Simulation summary

hydroxylated monoclinic HfO2(-111), with 2.3 terminal OH and 2.3 bridging OH per nm², band of the symmetric Ru-C stretch of CH bonded to two C and Ru (mixed with the bend of OH bonded to Hf and Ru; one mode per cell) at the reacting site after the step O-H* + Ru(EtCp)(dmpd) → O-Ru(EtCp)* + Hdmpd (dmpd = 2,4-dimethylpentadienyl), 1.3 nm² cell by GGA-PBEsol (remark: such values missed their lab check in r2SCAN+rVV10; the product may have lower forms) → harm. freq. 374 cm⁻¹
non-polar orthorhombic (Pbcn) ZrO2 with Sc on 3.12% of the cation sites and Cl on 1.56% of the anion sites, stress-free, one quasi-random Zr31ScO63Cl cell by HSE06 on r²SCAN+rVV10 geometries (remark: not checked against measurements) → calculated VBM–CBM gap (counting any defect levels) 5.8 eV
cleavage of the Si–O bond by aqueous HF₂⁻ in the SiF₃-OSi(OH)₃ cluster model of SiO₂, with 4 extra explicit water molecules and 1 M etchant, via an associative route by ωB97M-V/SMD//B3LYP-D4 (remark: this method missed its lab check) → electronic energy of the reactant complex relative to the isolated reactants -52.5 kJ/mol, electronic energy of the first transition structure (Si–F formation accompanied by H transfer) measured from the reactants at infinite separation -58.8 kJ/mol, ΔEel (separated reactants → INT1 adduct) -112.9 kJ/mol, SCF energy of TS2 relative to the separated reactants, Si-F bond making with H transfer -94.6 kJ/mol, INT2 (adduct) electronic energy relative to infinitely separated reactants -123.1 kJ/mol, ΔEel of the H-transfer transition state TS3 vs. separated reactants -125.6 kJ/mol
monoclinic (P21/c) ZrO2 with Be on 3.12% of the cation sites and compensating vacancies on 1.56% of the O sites, clamped to the polar phase's (001) plane at 0% biaxial strain, in its own lowest orientation, one quasi-random Zr31BeO63 cell by DFT-LDA (remark: not checked against measurements) → relative energy with respect to the ferroelectric Pca2_1 film -45.5 meV per formula unit
Al-on-Zr substitutional defect near the amorphous ZrO₂/amorphous Al₂O₃ heterointerface, at a depth of 2.7 Å in amorphous ZrO₂ from interface 1, 8-fold coordinated by O by HISS (remark: one site in one model; includes a wider rearrangement of the stack; involves a charge at which the stack's own anions bond to each other; not converged with the cell's size; the same calculation in HSE06 missed its lab check) → +1/-1 trap level above the valence band edge of amorphous ZrO₂ 2.04 eV
α-cristobalite SiO₂(101) surface with 4.9 single silanol groups per nm², band of the O-H stretch of hydrogen-bonded OH bonded to Si (one mode per cell) at the reacting site after the step O-HfCl3* + iPrOH → O-HfCl2(OiPr)* + HCl (earlier: HfCl4 binds at O-H and loses Cl as HCl), 1.6 nm² supercell by rev-vdW-DF2 (remark: such values missed their lab check in r2SCAN+rVV10; the product may have lower forms) → harm. freq. 3419 cm⁻¹
hexagonal gallium(III) nitride, Sc_{Ga}–Mn_{Ga} center, charge +2, spin 1, about Cs symmetry, nucleus: Sc with 4 N at 2.04 to 2.14 Å, part of the defect, 3.18 Å from the atom with the most spin by DD-PBE0 on HSE06 geometries (remark: not checked against measurements) → nuclear quadrupole coupling constant of ⁴⁵Sc -10.7 MHz
CuAl2 [I4/mcm], free-standing 3.11 nm thick (110) film, 29 atomic layers, both faces Al-terminated and cut 1.35 Å above the next Al layer, with 4.9 O atoms/nm² adsorbed in an ordered layer on the top face, 300 K, current along [1-1-1] by r²SCAN (remark: not checked against measurements) → ballistic conductance per unit width for a Fermi level shift of -0.2 eV 23.6 G₀/nm, ballistic conductance per unit width for a Fermi level shift of -0.1 eV 24.7 G₀/nm, ballistic conductance per unit width for a Fermi level shift of +0.1 eV 24.3 G₀/nm, ballistic conductance per unit width for a Fermi level shift of +0.2 eV 25.1 G₀/nm
Ge(110), with one H on each top Ge atom, etch step Br2(g) → Br (on a further Ge) + Br (on the site's own Ge), with the surface's Ge-Ge and Ge-Ge parted, and Ge-H formed (the first reaction of Br2 near the Ge-Ge chain bond of (*Ge)(*GeH)2GeH), 1.36 nm² cell by r²SCAN+rVV10 (remark: not checked against measurements) → energy of adsorption before reaction (negative = favourable) -0.37 eV, product energy relative to the separated reactants -0.71 eV
a single C adatom on bare CoSi2(111), ending in a Si-Co-Si trilayer by r²SCAN+rVV10 → d_min(adatom–Co) at the lowest-energy adsorption site 1.83 Å, zad − z_top(clean) at the lowest-energy site -0.13 Å, Bader charge in the most favourable adsorption site -2.16 e, adatom spin moment magnitude (Hirshfeld) at the preferred adsorption site 0.01 μ_B
a single N adatom on bare α-Al2O3(0001) by transition-state theory on r²SCAN+rVV10 (remark: this method missed its lab check on barriers; the search for paths was incomplete; assumes that the spin changes freely along the path; the prefactor is assumed, and may be tenfold off) → hopping rate per path in the easiest direction at 25 °C 0.0090 s⁻¹, hopping rate per path in the easiest direction at 100 °C 11 s⁻¹, hopping rate per path in the easiest direction at 250 °C 38000 s⁻¹, hopping rate per path in the easiest direction at 400 °C 3.7e+06 s⁻¹
HI adsorbed on the Ru(0001) surface precovered with 11.8 × 10^14 F atoms/cm², 1.02 nm² surface supercell by optB88-vdW//rev-vdW-DF2 (remark: the same calculation in rev-vdW-DF2 missed its lab check on clean surfaces; an adsorbed state may be short-lived) → adsorption energy relative to that on the clean surface (positive = destabilized) 0.21 eV
Ni3Si [Pm-3m], Ge migration by the vacancy mechanism, starting from Ge on Ni's site and a vacancy of Ni, whose lowest pair has Ge moved to Si's site by r²SCAN → QTAIM charge of Ge in the ground-state configuration 0.23 e, magnetic moment of Ge in the lowest-energy state 0 μ_B, relaxation volume Ω_rel of the lowest-energy state 1.2 Å3, closest Ge-Ni contact in the lowest-energy structure 2.38 Å, closest Ge-Si contact in the lowest-energy structure 2.61 Å
a-InGaZnO (In:Ga:Zn = 2:1:3), O atom (bonded to 1 In, 1 Ga and 2 Zn; 3.05 Å from the defect) at interstitial H (charge -1; as a hydroxyl; nearest metals Zn at 2.3 Å, In at 2.5 Å, Zn at 2.6 Å, In at 2.8 Å and In at 2.8 Å) by LAK on r²SCAN geometries (remark: such values missed their lab check; a learned potential made the glass; it may ionize in a larger cell; metals trap two of the electrons, and in HSE06 such forms are almost never as stable as charge +1) → nuclear quadrupole coupling constant C_Q of ¹⁷O -2.46 MHz
SiI₂N(CH₃)₂* → N(CH₃)₂* + SiI₂* on Si-terminated Mo₅Si₃(110) by rev-vdW-DF2 → N-Si bond length in the transition state (breaking bond) 2.81 Å, absolute value of the transition-state imaginary frequency, frozen slab 151 cm⁻¹, q_ads(TS), net Bader charge -0.78 e, ZPE correction to the forward barrier -0.06 eV
Ga-Zn-O in the amorphous phase (Ga:Zn at. ratio 1:2), Zn atom (bonded to 4 O; 3.97 Å from the defect) at an O vacancy holding one H (charge +1; as H on metal; the missing O was bonded to 2 Ga and 1 Zn; nearest metals Zn at 1.9 Å, Ga at 2.0 Å, Ga at 2.4 Å, Zn at 3.2 Å and Ga at 3.3 Å) by LAK on r²SCAN geometries (remark: such values missed their lab check; a learned potential made the glass) → ⁶⁷Zn quadrupolar coupling constant C_Q 18.9 MHz
a-InGaZnO (In:Ga:Zn = 2:3:1), Ga atom (with a share of the trapped electrons; neighbours O at 1.83, 1.91 and 1.94 Å; nearest metal Ga at 2.43 Å; 2.36 Å from the defect) at an O vacancy holding one H (charge -1; as H on metal; the missing O was bonded to 2 In and 1 Ga; nearest metals In at 1.6 Å, Ga at 2.4 Å, In at 2.4 Å, Ga at 2.8 Å and Zn at 3.1 Å) by r²SCAN (remark: such values missed their lab check; a learned potential made the glass; metals trap two of the electrons, and in HSE06 such forms are almost never as stable as charge +1) → ⁷¹Ga C_Q -17.2 MHz, asymmetry parameter η of the electric field gradient tensor 0.40
amorphous In-Ga-Zn oxide (In:Ga:Zn = 3:2:1), In atom (bonded to 6 O at 2.11 to 2.24 Å), defect-free, quenched sample 8 by HSE06 on r²SCAN geometries (remark: such values missed their lab check, which had only other elements; a learned potential made the glass) → C_Q (e²qQ/h) of ¹¹⁵In -101 MHz
gas-phase reaction Al(N(CH3)2)2(Me-amd) → AlH(N(CH3)2)(Me-amd) + CH3NCH2, Me-amd: N,N'-dimethylacetamidinate by transition-state theory on PBE0-D3(BJ) with Lindemann falloff (remark: the same calculation in ωB97M-V missed its lab check on main-group rates) → log10 of the first-order rate constant in s⁻¹ at 300 °C under 100 Pa of N₂ -5.9
Si₀.₅Ge₀.₅(100)(2×1) with two Cl per dimer (one on each atom), etch step (*Ge)(*Si)GeCl2 + H(g) → (*Ge)GeHCl2 + *Si• (H• breaking the Ge-Si back bond, from the Ge side; once the site has reacted with 1 Cl2), at a site with one Ge that starts bonded to Cl at 2.18, Cl at 2.27, Si at 2.44 and Ge at 2.52 Å, whose 2.44 Å bond breaks, 1.22 nm² cell by transition-state theory on rev-vdW-DF2//r²SCAN+rVV10 (remark: r2SCAN+rVV10 missed its lab check on barriers; a lower path may exist; for an etchant aimed at that atom, though a free one may go elsewhere; includes the strain of a crowded layer; one random arrangement of the alloy; semilocal DFT tends to lower or remove radicals' barriers) → log10(r/s⁻¹) for barrier crossing per vacant site from the gas at 1 Torr and 25 °C 5.2, log10(r/s⁻¹) for barrier crossing per vacant site from the gas at 1 Torr and 250 °C 5.3, log10(r/s⁻¹) for barrier crossing per vacant site from the gas at 1 Torr and 600 °C 5.4
gaseous Ru(NH2NH)Cl3 by r²SCAN-D4//ωB97X-D3(BJ) → ΔEST (singlet minus triplet) 26.0 kJ/mol, energy of the quintet relative to the triplet 46.4 kJ/mol
Rh at the Σ13 (431)[-111] symmetric tilt grain boundary in bcc Mo, one solute atom per 1.01 nm² by RPBE (remark: the same calculation in r2SCAN missed its lab check) → segregation energy at the preferred site with respect to the substitutional position in bulk Mo (negative = exothermic) -0.92 eV
hydroxylated rutile SnO2(110), with 4.7 terminal OH and 4.7 bridging OH per nm², etch step *Sn + *OH + HBr(g) → *Sn-Br + H2O(g) (HBr turning OH into H2O), 1.29 nm² supercell by r²SCAN+rVV10 (remark: not checked against measurements; a higher saddle may lie on the way; a lower path may exist; sensitive to the slab's thickness; the saddle covers only a later part of the step; the saddle covers only part of the step) → ΔE‡_rev (adsorbed products → TS) 0.87 eV
2H-molybdenum(IV) sulfide [P6₃/mmc], Ta_{Mo}–N_{S} center, 2H polytype, experimental lattice constants, charge state 0 by r²SCAN → ⟨q_Bader⟩ over 2 Mo atoms at 2.4 Å from the defect centre 1.40 e, QTAIM charge of a single S atom 2.4 Å away from the defect centre -0.68 e, ⟨q_Bader⟩ over 2 S atoms at 2.7 Å from the defect centre -0.71 e, ⟨q_Bader⟩ over 2 S atoms at 3.2 Å from the defect centre -0.72 e, ⟨q_Bader⟩ over 2 Mo atoms at 3.4 Å from the defect centre 1.25 e, ⟨q_Bader⟩ over 2 S atoms at 3.4 Å from the defect centre -0.64 e